r2SCAN on HSE06 geometries run on monoclinic ZrO₂, Va_O center, charge +1, spin 1/2, on the O site with 3 Zr at a mean 2.09 Å, about C1 symmetry, nucleus: Zr with 6 O at 2.04 to 2.26 Å, with the most spin (remark: hardly checked against measurements for such a metal; much of the isotropic part may be the PAW potential's error; the isotropic part is numerically unsure by about 3 MHz; the orbital term is left out, and may be large; the isotropic part lacks core polarization; in a test radical the isotropic part was over 25% off the all-electron value) finished: ⁹¹Zr isotropic hyperfine coupling constant = -71.6 MHz
PBEsol on HSE06 geometries run on ordered Hf₀.₅Zr₀.₅O₂ [Pc], nearest-neighbor Va_O–Va_Zr pair, polar orthorhombic phase, Hf and Zr in alternate (001) planes, charge -3, spin 1/2, on the O site with 1 Hf and 2 Zr at a mean 2.11 Å, about C1 symmetry, nucleus: Zr with 6 O at 2.00 to 2.28 Å, with the most spin (remark: the isotropic part is numerically unsure by about 3 MHz; the isotropic part lacks core polarization) finished: ⁹¹Zr isotropic hyperfine coupling constant = -77.4 MHz
DD-PBE0 on HSE06 geometries run on ZrSiO4 [I41/amd], vacancy of Si, charge -1, spin 1/2, about C1 symmetry, nucleus: Zr with 8 O at 1.95 to 2.37 Å, 4.3 Å from the atom with the most spin (remark: the state is in doubt; the isotropic part is numerically unsure by about 3 MHz; the isotropic part lacks core polarization) finished: ⁹¹Zr isotropic hyperfine coupling constant = -3.44 MHz